Calculated properties

According to r2SCAN molecular dynamics, the recoil ejection of Br from the surface of initially bare monoclinic HfO2(-111), then modified (O replaced by 2 Br: 0.8 per nm²) (kick along the outward normal to the Br atom, which has 2 Br-Hf bonds to the surface and lies 0.20 Å below the highest atom, 1.31 nm² cell at 0 K, one trajectory after a recoil of 5.881 eV) (remark: the fragment may still share charge with the slab where its flight was stopped) has a kinetic energy of the bromine atom's motion normal to the surface at 14.98 fs into the trajectory of 5.24 eV, a kinetic energy of the bromine atom's motion normal to the surface at 30.81 fs into the trajectory of 4.24 eV, a kinetic energy of the bromine atom's motion normal to the surface at 45.37 fs into the trajectory of 3.49 eV, a kinetic energy of the bromine atom's motion normal to the surface at 63.37 fs into the trajectory of 2.81 eV, a kinetic energy of the bromine atom's motion normal to the surface at 84.37 fs into the trajectory of 2.27 eV and a kinetic energy of the bromine atom's motion normal to the surface at 105.37 fs into the trajectory of 1.90 eV.

At the r2SCAN molecular dynamics level, the recoil ejection of Br from the surface of Si(111) with an on-top H monolayer (one per top Si) in which Br replaces H at an areal density of 5.2 nm⁻² (single trajectory, topmost Br bonded to 1 surface Si atom and given 4.904 eV of kinetic energy along the outward normal, 1.15 nm² supercell, T = 0 K) shows a kinetic energy of the bromine atom's motion normal to the surface at 16.19 fs into the trajectory of 3.99 eV, a kinetic energy of the bromine atom's motion normal to the surface at 33.79 fs into the trajectory of 2.83 eV, a kinetic energy of the bromine atom's motion normal to the surface at 53.59 fs into the trajectory of 1.87 eV, a kinetic energy of the bromine atom's motion normal to the surface at 82.19 fs into the trajectory of 1.04 eV and a kinetic energy of the bromine atom's motion normal to the surface at 115.19 fs into the trajectory of 0.74 eV.